compound  system  functional  remark  ν̃_harm [cm^-1]
α-cristobalite SiO2(101) surface with 4.9 single silanol groups per nm²  band of the antisymmetric Si-O stretch of O bonded to two Si (one mode per cell) at the reacting site before the step O-SiMe3* + BCl3 → O-BCl2* + SiMe3Cl (earlier: SiMe3(NMe2) binds at O-H and loses NMe2 as HNMe2), in-plane cell area of 1.6 nm²  rev-vdW-DF2  such values missed their lab check in r2SCAN+rVV10  1043